Q: What does DFT (r2SCAN) give for the (001) surface plane of Zr<sub>7</sub>S<sub>12</sub> (zirconium sulfide) (P-1) (terminated by 6 S, with Zr and 4 Zr beneath)?
A: The work function Φ is 5.27 eV.